First-principles data

gaseous O3⁺ (doublet, much stretched, cation of: ozone) was studied in ωB97X-D3(BJ) (remark: DFT may falsely share the charge between the ion's pieces), where its lowest Hirshfeld (stockholder) charge at any one oxygen centre equals 0.30 e, its highest net charge on an individual oxygen atom from Hirshfeld population analysis equals 0.37 e, its lowest Hirshfeld spin population among the oxygen atoms equals -0.79 and its highest oxygen atomic spin population (Hirshfeld) equals 2.3.